At the PBE level, L10 RhV shows a density of 9.34 g/cm³, an energy above competing phases of 23 meV/atom, a cohesive energy of 5.93 eV/atom and a states at Fermi level of 1.12 per eV per atom. At the r2SCAN level, BCr<sub>3</sub>P<sub>2</sub>V<sub>3</sub> [P-62m, hexagonal] shows a density of 6.35 g/cm³, an energy above competing phases of 38 meV/atom, a cohesive energy of 4.78 eV/atom and a states at Fermi level of 0.33 per eV per atom. At the PBE level, CsCu<sub>2</sub>I<sub>3</sub> [Cmcm, orthorhombic] shows a density of 4.58 g/cm³, an energy above competing phases of 2 meV/atom and a cohesive energy of 2.58 eV/atom. When it is measured, the density is 5.01 g/cm³ (single crystal). According to r2SCAN, perovskite-type O<sub>3</sub>RbTa has a density of 7.96 g/cm³, an energy above competing phases of 24 meV/atom and a cohesive energy of 6.28 eV/atom. At the r2SCAN level, MnPTh [Pnma, orthorhombic] shows a density of 8.86 g/cm³, an energy above competing phases of 304 meV/atom, a cohesive energy of 5.04 eV/atom and a states at Fermi level of 0.48 per eV per atom. According to r2SCAN, AuS<sub>2</sub>V [R3m, rhombohedral] has a density of 7.18 g/cm³, an energy above competing phases of 20 meV/atom, a cohesive energy of 4.32 eV/atom and a states at Fermi level of 0.14 per eV per atom. According to r2SCAN, Pd2As [Fm-3m] has a density of 9.43 g/cm³, an energy above competing phases of 50 meV/atom, a cohesive energy of 4.01 eV/atom and a states at Fermi level of 0.63 per eV per atom. As measured, Pd2As (palladoarsenide, P2/m) has a density of 10.42 g/cm³ (calculated from X-ray cell). At the PBE level, LaPt<sub>2</sub>Si<sub>2</sub> [I4/mmm, tetragonal] shows a density of 10.27 g/cm³, an energy above competing phases of 51 meV/atom, a cohesive energy of 5.95 eV/atom and a states at Fermi level of 0.38 per eV per atom. According to r2SCAN, BC<sub>2</sub>Ca<sub>2</sub> [I4/mmm, tetragonal] has a density of 2.47 g/cm³, a cohesive energy of 5.26 eV/atom and a states at Fermi level of 0.47 per eV per atom. At the PBE level, AgF<sub>8</sub>Pb [C2/m, monoclinic] shows a density of 4.52 g/cm³, an energy above competing phases of 36 meV/atom and a cohesive energy of 2.76 eV/atom. According to r2SCAN, AgCrS<sub>2</sub> [R-3m, rhombohedral] has a density of 4.75 g/cm³, an energy above competing phases of -46 meV/atom and a cohesive energy of 3.81 eV/atom. According to r2SCAN+rVV10, cubic Na<sub>3</sub>Sb has a density of 3.09 g/cm³, an energy above competing phases of 15 meV/atom and a cohesive energy of 2.09 eV/atom. In experiments on Na3Sb (Na3As type, P63/mmc), the density is 2.69 g/cm³ (X-ray density).